Within DFT-PBEsol, the rubidium lithium tin chloride RbLiSnCl6 (#149) ((0001) in-plane biaxial strain of -1.6%) is found to have an atomic volume of 29.1 Å³/atom.